First-principles data

- Sc4HfSiO4(AsO4)4 in Imma, no. 74: DFT-r2SCAN calculated Eg 4.13 eV